Calculated properties

Crystal & Symmetry & System & Method & Remark & Result \\
\hline
Li$_{5}$Se & P-62m & - & HSE06 hybrid DFT & doubtful: it includes the strain energy of another functional's geometry & formation energy -0.5 eV/atom \\
K$_{2}$LiYI$_{6}$ & R3 & - & DFT (PBEsol) & - & formation energy -1.6 eV/atom \\
RbK2TlBr4 & P2/m & +2.4% biaxial strain in the (001) plane & RS-DDH+SOC & - & theoretical band gap 5.7 eV \\
Zr$_{3}$MoN$_{4}$ & Pmm2 & - & DFT (PBEsol) & - & lowest optical phonon at the zone centre (negative if imaginary) 147.5 cm⁻¹; electron-phonon coupling constant λ 0.496; electrons' mean free path at 300 K 3.870 nm \\